formula; space group; functional; volume [Å³ per atom]
AgCuIn2Se2Te2; C2; r2SCAN; 29